Calculated properties

Compound & Symmetry & Case & Method & Remark & Result \\
\hline
ordered Mg$_{0.5}$Zn$_{0.5}$O & Pmc2$_1$ & K dopant on a Zn site, atomically ordered alloy, growth limit most favourable to defect formation, potassium and zinc chemical potentials of -1.68 and -2.18 eV, respectively, measured from the elements & r²SCAN with HSE06 band edges & the host itself is unstable; the chemical potentials are unsure; not converged with the cell's size; not checked against measurements & formation energy in the +1 charge state with the Fermi level at the valence band maximum 3.71 eV; formation energy in the -1 charge state with the Fermi level at the valence band maximum 4.24 eV; formation energy ΔE$_f$ with the Fermi level at the center of the bandgap 2.31 eV \\
amorphous oxide with a metal composition of In:Ga:Zn = 3:1:1 & - & O atom (bonded to 3 In; 1.88 Å from the defect) at interstitial H (charge +1; as a hydroxyl; nearest metals In at 2.4 Å, Zn at 2.5 Å, Zn at 2.6 Å, In at 2.6 Å and In at 2.6 Å) & r2SCAN & such values missed their lab check; a learned potential made the glass & C_Q (e²qQ/h) of ¹⁷O 5.56 MHz; quadrupolar asymmetry 0.15 \\
Ir & Fm-3m & free-standing 1.52 nm diameter [111] nanowire, 85 atoms per repeat & RPBE on rescaled r²SCAN geometries & - & Fermi-level DOS per atom 1.21 states/(eV atom) \\
Ta2AlC & P63/mmc & Y migration by the vacancy mechanism, starting from Y on Al's site and a vacancy of Al, whose lowest pair has Y moved to Ta's site & optB86b-vdW on r²SCAN geometries & the same calculation in r2SCAN missed its lab check; an upper bound & activation energy of diffusion at a fixed vacancy concentration 0.76 eV \\
isolated Cu adatom at a close-packed step edge of Pt(100) & - & - & r²SCAN+rVV10 & this method missed its lab check on metal adatoms; the program warned about an electronic state & E$_{ad}$ at the lower side of the step edge (isolated-atom reference, negative = stable) -4.445 eV \\
thermal ALD of NiSi on Ni/Si-terminated NiSi(010) (axes b < a < c) from Ni(tmeda)Cl2, then SiH3Cl & - & doses: 10 Pa for 2 s then 100 Pa for 10 s, with 5 s purges, tmeda: tetramethylethylenediamine & a mean-field microkinetic model on rev-vdW-DF2 (worse than guessing on published processes) & this model missed its lab check; growth from the precursor alone may be false; the model has no sink for the precursor's carbon, so any that stays limits growth; some by-products' volatility is assumed; saturation is unsure, as dense layers rebuild the surface; self-limited growth, off the film's composition; the amount may depend on the film's assumed reach & net GPC (Ni, 100 °C) 17 atoms/nm²; net GPC (Si, 100 °C) 33 atoms/nm²; net GPC (Ni, 200 °C) 18 atoms/nm²; net GPC (Si, 200 °C) 36 atoms/nm²; net GPC (Ni, 300 °C) 24 atoms/nm²; net GPC (Si, 300 °C) 48 atoms/nm² \\
rutile SnO2 & P42/mnm & Bi on Sn's site, charge 0, spin 1/2, about D2h symmetry, nucleus: O with 2 Sn at 2.04 Å and 1 Bi at 2.16 Å, 2.16 Å from the atom with the most spin, mean of 2 alike & HSE06 & - & ¹⁷O principal hyperfine coupling constant (smallest in magnitude) -69.4 MHz; oxygen-17 hyperfine interaction tensor eigenvalue with the middle absolute value -70.3 MHz; ¹⁷O principal hyperfine coupling constant (largest in magnitude) -115 MHz; core-polarisation term of the isotropic ¹⁷O HFCC 11.2 MHz \\
oxygen interstitial (O_i) in a-In-Ga-Zn-O with In:Ga:Zn = 4:1:1 & - & site whose relaxed q = 0 state is a peroxy group, bonds in Å: first O to Zn 2.01, In 2.21 and In 2.65, second O to In 2.20 and 2.26 & HSE06 & a learned potential made the glass; not checked against measurements, and a related check on crystals missed; the RPA puts such levels lower in energy; one site in one model; includes a lasting rearrangement of the glass & (0/2-) charge transition level below the CBM 0.41 eV \\
Sn diffusion along the coincidence interface of Cu(111) with N-terminated WC-type TaN(0001) & - & matched at 4:3 surface cells, rotated by 30°, TaN strained by -0.6% and -0.6% & RPBE & the same calculation in r2SCAN missed its lab check; an idealized interface & total activation energy for diffusion along [$\bar{1}$01] 0.79 eV; total activation energy for diffusion along [1$\bar{2}$1] 0.79 eV; activation energy difference relative to bulk diffusion, along the easiest direction -0.67 eV; Q$_{gb}$ − Q$_v$ + E$_{seg}$ (minimum over directions, E$_{seg}$ < 0 for segregation) -0.76 eV \\
amorphous In-Ga-Zn oxide (In:Ga:Zn = 1:1:2) & - & In atom (with a share of the trapped electrons; neighbours O at 2.11, 2.12 and 2.39 Å; nearest metal Zn at 2.68 Å; 1.38 Å from the defect) at an O vacancy with one H 4.8 Å away (charge -1; as H on metal; the missing O was bonded to 1 In and 2 Zn; the metals nearest to the vacant site are In at 1.4 Å, Zn at 2.0 Å, Zn at 2.5 Å, Zn at 3.1 Å and Zn at 3.3 Å) & HSE06 on r²SCAN geometries & such values missed their lab check, which had only other elements; a learned potential made the glass; metals trap two of the electrons, and in HSE06 such forms are almost never as stable as charge +1; the sign means little, as η is near 1 & ¹¹⁵In C_Q 403 MHz; quadrupolar asymmetry 1 \\
Al3Ti & I4/mmm & free-standing 1.58 nm diameter [100] nanowire, D022 structure, 48 atoms per repeat, as Al36Ti12, 300 K, current along the wire & r2SCAN & not checked against measurements; magnetic here, unlike the bulk, perhaps spuriously; functionals differ widely on its moments & ballistic conductance G$_b$ with E$_F$ shifted by -0.2 eV 8.35 G₀; ballistic conductance G$_b$ with E$_F$ shifted by -0.1 eV 8.85 G₀; ballistic conductance G$_b$ with E$_F$ shifted by +0.1 eV 9.47 G₀; ballistic conductance G$_b$ with E$_F$ shifted by +0.2 eV 8.92 G₀ \\
am-SiO$_2$ with a surface OH concentration of 4.1 per nm² & - & P atom (in ClOP; bonded to O and Cl, and to 2 O of the surface) of the adsorbed product of the step O-H* + O-POCl2* → (O)2POCl* + HCl (earlier: POCl3 binds at O-H and loses Cl as HCl), adsorbed at a surface density of 0.69 × 10¹⁴ per cm² & r²SCAN+rVV10 & one small patch, and a learned potential made the glass; the surface is metastable, as it has a lower form; the product may have lower forms & P-O bond distance 1.47 angstrom; P-Cl bond distance 2.00 angstrom; interatomic distance of the P-O bond (adsorbate to substrate) 1.56 angstrom; height z (z = 0 at the top heavy atom of the adsorbate-free surface) 0.3 angstrom \\
silicon vacancy close to the Si(111)/SiO$_2$ interface & - & site with 4 bonded Si neighbours, 4.9 Å into Si from interface 1 & HSE06 & one site in one model; one charge is only metastable; a nearby site is lower; a lower state of another sort isn't counted; this method missed its lab check & ε$_{vert}$(+2→+1) − E$_V$(Si) -0.08 eV; Franck-Condon shift in the final state of the +2 → +1 charge transition 0.18 eV; total mass-weighted displacement, +2/+1 2.7 amu^½ Å \\
single chromium atom on the (0001) face of osmium & - & - & transition-state theory on r²SCAN+rVV10 & this method missed its lab check on barriers; functionals disagree on its spin & adatom hop rate per path along the easy diffusion direction at 25 °C 1.2e+09 s⁻¹; adatom hop rate per path along the easy diffusion direction at 100 °C 5.8e+09 s⁻¹; adatom hop rate per path along the easy diffusion direction at 250 °C 3.4e+10 s⁻¹; adatom hop rate per path along the easy diffusion direction at 400 °C 9e+10 s⁻¹ \\
periclase (magnesium monoxide) & - & Sc dopant on a Mg site paired with a Ti dopant on a Mg site, charge +1, spin 1, about C2v symmetry, nucleus: O with 4 Mg at 2.07 to 2.16 Å, 1 Sc at 2.11 Å and 1 Ti at 2.15 Å, 2.15 Å from the atom with the most spin, mean of 2 alike & HSE06 & - & ¹⁷O principal hyperfine coupling constant (smallest in magnitude) -0.02 MHz; oxygen-17 hyperfine interaction tensor eigenvalue with the middle absolute value 1.10 MHz; ¹⁷O principal hyperfine coupling constant (largest in magnitude) 5.67 MHz; core-polarisation term of the isotropic ¹⁷O HFCC 0.81 MHz \\
fluorine-passivated α-Al$_2$O$_3$(0001) with 15.3 fluorine atoms per nm² & - & reaction Al(CF3COO)2* + F* + CF3COOH(g) → Al(CF3COO)3* + HF(g) at a top Al atom (originally bonded to 3 O and 3 F), 1.37 nm² surface cell & r²SCAN+rVV10 & not checked against measurements; a state may be metastable & reaction energy of the ligand's uptake -0.44 eV \\
gas-phase protolysis Ru(Me-amd)2(CO)2 + CH3OH → Ru(Me-amd)(CH3O)(CO)2 + HMe-amd & - & HMe-amd: N,N'-dimethylacetamidine, Me-amd: N,N'-dimethylacetamidinate & transition-state theory with Eckart tunneling on ωB97M-V//ωB97X-D3(BJ) & this method missed its lab check on rates & log₁₀ reaction probability per collision (100 °C, high-pressure limit) -14.5; log₁₀ reaction probability per collision (200 °C, high-pressure limit) -11.0; log₁₀ reaction probability per collision (300 °C, high-pressure limit) -9.1; log₁₀ reaction probability per collision (400 °C, high-pressure limit) -8.5 \\
single titanium atom on the (111) face of palladium & - & - & transition-state theory on RPBE with PBEsol's prefactor & the same calculation in r2SCAN+rVV10 missed its lab check on barriers; the program warned about an electronic state; the slab's magnetism may be an artefact & adatom hop rate per path along the easy diffusion direction at 25 °C 2.8e+10 s⁻¹; adatom hop rate per path along the easy diffusion direction at 100 °C 7.7e+10 s⁻¹ \\
hydroxylated wurtzite ZnO(0001) with a bridging OH density of 5.6 × 10¹⁴ cm⁻² & - & reacted SiHMe3 (split into C3H9Si (on O) and H (on Zn)), adsorbed at a surface density of 0.92 × 10¹⁴ per cm² & r²SCAN on r²SCAN+rVV10 geometries & the slab has an unscreened polarization field; other products may be lower & change in the vacuum energy level from the adsorbate-free to the adsorbate-covered surface 1.43 eV \\
CF4 adsorbed on bare Ti(0001) & - & coverage 0.84 per nm², intact & r²SCAN+rVV10 & the program warned about an electronic state; the slab's magnetism is unchecked; the slab's magnetism is probably much exaggerated; some Bader basins are ill defined & net Bader charge of the adsorbate -0.06 e \\
amorphous Ga-Zn oxide (Ga:Zn = 1:1) & - & O atom (bonded to 2 Ga and 1 Zn; 2.94 Å from the defect) at an O vacancy with one H 2.4 Å away (charge -1; as H on metal; the missing O was bonded to 1 Ga and 2 Zn; the metals nearest to the vacant site are Ga at 1.4 Å, Zn at 1.6 Å, Zn at 1.7 Å, Ga at 3.3 Å and Ga at 3.4 Å) & HSE06 on r²SCAN geometries & such values missed their lab check; a learned potential made the glass; metals trap two of the electrons; the sign means little, as η is near 1 & C_Q (e²qQ/h) of ¹⁷O -4.07 MHz \\
Si-terminated IrSi(011) (axes b < a < c) with 7.6 Si per nm² preadsorbed plus adsorbed atomic Cl & - & surface cell area 1.57 nm² & rev-vdW-DF2 & the surface itself rearranges & net Bader charge of the adsorbate -0.74 e; Δφ on adsorption 0.04 eV; highest harmonic vibrational frequency of the adsorbate 321 cm-1 \\
HfZrO4 & Pc & Al on Zr's site next to W on Hf's site, an ordered alloy, in its lowest form at each charge & DD-r²SCAN & its two charges lie on unlike sites or axes; not checked against measurements & acceptor ionization energy (0/-) 4.07 eV; linear pressure coefficient of ε(0/-1) − E$_{VBM}$ 23 meV/GPa; shift per unit pressure of the (0/-1) trap depth measured from the conduction band edge, E$_C$ − E$_T$ -9 meV/GPa \\
anatase TiO$_2$(001) without adsorbates & - & etch step CF4(g) → CF3 (on 1 O and 1 Ti) + F (on 1 Ti), with the surface's Ti-O parted (CF4 breaking its C-F bond), 1.28 nm² surface cell & r²SCAN+rVV10 & the saddle covers only a later part of the step; the surface is metastable, as it has a lower form & ZPVE correction to the activation barrier from the adsorbed state -0.02 eV; ΔZPE‡ (separated reactants → TS) 0.00 eV \\
A-lanthanum sesquioxide & - & N dopant on an O site paired with a N dopant on an O site, S = 1/2 center of charge +3 and roughly C$_i$ (inversion) symmetry, on one O site coordinated by 4 La at 2.39 Å on average and another by 4 La at 2.39 Å on average & DD-PBE0 on HSE06 geometries & - & total spin-up minus spin-down population of the La atoms 0.07 electrons; total spin-up minus spin-down population of the N atoms 0.83 electrons; total spin-up minus spin-down population of the O atoms 0.10 electrons \\
metathesis reaction Sn(C$_2$H$_5$)Cl$_3$ + Zn(C$_2$H$_5$)$_2$ → Sn(C$_2$H$_5$)$_2$Cl$_2$ + Zn(C$_2$H$_5$)Cl in the gas phase & - & - & transition-state theory with Eckart tunneling on ωB97M-V//ωB97X-D3(BJ) & not checked against measurements & log₁₀ reaction probability per collision (100 °C, high-pressure limit) -10.3; log₁₀ reaction probability per collision (200 °C, high-pressure limit) -9.7; log₁₀ reaction probability per collision (300 °C, high-pressure limit) -9.2; log₁₀ reaction probability per collision (400 °C, high-pressure limit) -8.9 \\
amorphous In-Ga oxide (In:Ga = 2:1) & - & O atom (bonded to 2 In and 1 Ga; to 3 In and 1 Ga without the defect; 3.06 Å from the defect) at an O vacancy with one H 2.6 Å away (charge -1; as H on metal; the missing O was bonded to 2 In and 1 Ga; the metals nearest to the vacant site are In at 1.4 Å, In at 1.9 Å, Ga at 2.2 Å, In at 3.4 Å and In at 3.4 Å) & r2SCAN & not checked against measurements; a learned potential made the glass; metals trap two of the electrons, and in HSE06 such forms are almost never as stable as charge +1; without the cell's charged background, about 0.2 eV higher per unit of positive charge; with the core hole its sign may differ & O 1s binding energy shift in the initial-state approximation, relative to the O mean in the pristine film -0.33 eV; O 1s binding energy shift without final-state effects, relative to the same atom in the absence of the defect -0.56 eV \\
GaAs(110) (clean surface) & - & etch step *GaCl2 + HCl(g) → *GaCl2-Cl + H (on 1 As), where Cl is shared with Ga (HCl splitting its H-Cl bond; once the site has reacted with 2 HCl), 1.35 nm² surface cell & rev-vdW-DF2//r²SCAN+rVV10 & not checked against measurements; the molecule first splits at other atoms & energy barrier measured from an intermediate state 0.93 eV; transition state energy E$_{TS}$ referenced to the free reactants -0.02 eV; reverse activation barrier measured from an intermediate state 1.35 eV \\
reaction Rh(EtCp)(chd)* + O* → Rh(cyclo[C(CHCH3)CHCHCHCH])(chd)* + OH* on Rh(100) & - & chd: 1,3-cyclohexadiene & harmonic transition-state theory on RPBE//rev-vdW-DF2 & a bond is so stretched that an adsorbate may be little more than its pieces; an adsorbate's ring lies on the surface, and has nearly left its metal & log10(k$_{rev}$/s⁻¹) at 300 °C, per site at unit coverages -9.6 \\
clean InAs(001) β2(2×4) & - & reaction H2S(g) → SH* + H* (dissociative adsorption) at the two atoms of one dimer (bare As and bare As), dimer of the uppermost layer, lateral cell area of 2.96 nm² & r²SCAN+rVV10 & this method missed its lab check on barriers; the saddle may be that of another motion & activation barrier from an intermediate 1.42 eV; relative energy of the transition state (zero = separated reactants) 0.56 eV; activation energy of the reverse reaction starting from an intermediate 0.86 eV \\
titanium(III) nitride (TiN) & Fm$\bar{3}$m & (100) cleavage through a layer of substitutional Ta on Ti sites, 2.79 Ta/nm² (1 per 4 in-plane primitive cells), charge-neutral cell, cleaved between planes 2.12 Å apart, Ti and N in the outermost layer of both faces & r2SCAN & not checked against measurements & change in relaxed cleavage energy per tantalum atom (energy of segregation from the crystal to the cleaved surface, negative means embrittlement) -0.22 eV; relative change in relaxed cleavage energy compared with the pristine crystal -3.3 %; relaxed cleavage energy (sum over both faces) 2.86 J m-2 \\
cyclo[CH$_2$CH$_2$CH$_2$CH$_2$CH](ads) → cyclo[CH$_2$CH$_2$CH$_2$CHCH](ads) + H(ads) over Al/Cu-terminated θ-CuAl$_2$(101) & - & - & rev-vdW-DF2 & this method missed its lab check & activation energy from the adsorbed reactant 1.07 eV \\